First-principles data

r²SCAN predicts that an excess La atom in non-crystalline LaAlO₃ (charge +3, Fermi level at mid-gap, mean over cells' lowest sites) (remark: not checked against measurements; a learned potential made the glass) has a solution energy (against bulk La) of -4.01 eV and a solution energy (against a free La atom) of -7.94 eV.

r2SCAN+rVV10 predicts that one CO molecule in porous low-k organosilicate glass (SiCOH) with two methyl groups per three Si atoms (simulated as Si₂₇C₁₈O₄₅H₅₄) (at one cell's lowest site, centred 2.96 Å from the nearest atom of the undisturbed glass, closest contact O to H 2.93 Å) (remark: not checked against measurements; the glass is a bond-switching model) has a solution energy (from the free gas, negative if bound) of -0.21 eV and a zero-point correction to the solution energy of 0.02 eV.

r²SCAN predicts that Rh on Ti's site in TiSi2 (space group Fddd) (rich limits set by the pure elements or spontaneous vacancies, ignoring other compounds) (remark: not checked against measurements) has a solution energy (Ti-rich, Rh from bulk Rh) of 0.64 eV and a solution energy (Si-rich, Rh from bulk Rh) of -0.95 eV.

r²SCAN predicts that an extra Ga atom in hydrogenated amorphous silicon carbide (SiC:H) with 42% H (charge +1, Fermi level at mid-gap, mean over cells' lowest sites) (remark: not checked against measurements; the glass is a bond-switching model) has a solution energy (against bulk Ga) of 2.20 eV and a solution energy (against a free Ga atom) of -0.64 eV.

DD-PBE0 on r2SCAN geometries gives an extra Sn atom in amorphous Si3N4 (charge 0, mean over cells' lowest sites) (remark: not checked against measurements; a learned potential made the glass; the guest binds to a flaw of the glass in some cells) a solution energy (against a free Sn atom) of -1.07 eV.

PBEsol on r2SCAN geometries predicts that an excess Sn atom in non-crystalline TaC (relaxed from the largest voids, mean over sites) (remark: not checked against measurements; a learned potential made the glass; the glass settled further at some sites) has a solution energy (against bulk Sn) of 0.92 eV.

PBEsol on r2SCAN geometries gives interstitial Ru in Si-rich a-SiN:H (13 at.% H) (charge 0, mean over cells' lowest sites) (remark: not checked against measurements; the glass is a bond-switching model) a solution energy (against bulk Ru) of 0.49 eV and a solution energy (against a free Ru atom) of -7.28 eV.

PBE0-D3(BJ) on r2SCAN+rVV10 geometries gives one Ne atom in sp²-bonded a-BN (at one cell's lowest site, centred 3.11 Å from the nearest atom of the undisturbed glass, closest contact Ne to B 3.11 Å) (remark: not checked against measurements; the glass is a bond-switching model) a solution energy (from the free gas, negative if bound) of -0.11 eV.

PBEsol on r2SCAN geometries gives Al_{N} in tungsten mononitride (space group Pm3̄m) (rich limits set by the pure elements or spontaneous vacancies, ignoring other compounds) (remark: not checked against measurements) a solution energy (W-rich, Al from bulk Al) of 0.24 eV and a solution energy (N-rich, Al from bulk Al) of 1.34 eV.

r2SCAN on r2SCAN+rVV10 geometries predicts that one CH4 molecule in SiO₂ glass of ordinary density modelled by the bond-switching method (at one cell's lowest site, centred 2.83 Å from the nearest atom of the undisturbed glass, closest contact H to O 2.39 Å) (remark: not checked against measurements; the glass is a bond-switching model) has a solution energy (from the free gas, negative if bound) of 0.06 eV.

r2SCAN+rVV10 on rescaled r2SCAN geometries predicts that Bᵢ in copper (space group Fm3̄m) (most stable site, B next to 6 Cu, B taken from B2H6 with release of H2) (remark: the same calculation in r2SCAN missed its lab check on heats of solution) has a solution energy (without zero-point energy) of 1.79 eV and a solution energy (with zero-point energy from r2SCAN) of 1.46 eV.

PBEsol on r2SCAN geometries gives an extra Cu atom in hydrogenated amorphous silicon carbonitride (SiCN:H) with 39% H (charge +2, Fermi level at mid-gap, mean over cells' lowest sites) (remark: not checked against measurements; the glass is a bond-switching model; an electronic state is unsure; the glass settled further in some cells) a solution energy (against bulk Cu) of 4.27 eV and a solution energy (against a free Cu atom) of 0.20 eV.

RPBE on r2SCAN geometries gives Wᵢ in tantalum monocarbide (space group Fm3̄m) (remark: not checked against measurements) a solution energy (against bulk W) of 11.22 eV.

r²SCAN predicts that an excess Mo atom in non-crystalline TiO₂ (charge +3, Fermi level at mid-gap, mean over cells' lowest sites) (remark: not checked against measurements; a learned potential made the glass) has a solution energy (against bulk Mo) of -2.97 eV and a solution energy (against a free Mo atom) of -8.58 eV.

r²SCAN predicts that an extra Rh atom in hydrogenated amorphous silicon carbonitride (SiCN:H) with 39% H (charge +2, Fermi level at mid-gap, mean over cells' lowest sites) (remark: not checked against measurements; the glass is a bond-switching model; the glass settled further in some cells) has a solution energy (against bulk Rh) of 4.58 eV and a solution energy (against a free Rh atom) of -0.83 eV.

r²SCAN predicts that Na_{Hf} in hafnium mononitride (space group Fm3̄m) (rich limits set by the pure elements or spontaneous vacancies, ignoring other compounds) (remark: not checked against measurements) has a solution energy (Hf-rich, Na from bulk Na) of 0.58 eV and a solution energy (N-rich, Na from bulk Na) of -0.30 eV.